Calculated properties

tetragonal Co5Al4Si in #123 | HSE06 | magnetization M 0.3 μB/atom
orthorhombic B5N4P in #44 | PBEsol | volume per atom 7 Å^3/atom